[DFT-r2SCAN] Na2TiO3 (C2/c, no. 15) (remark: without LO-TO splitting): highest phonon wavenumber at q = 0 (without LO–TO splitting) = 801 cm-1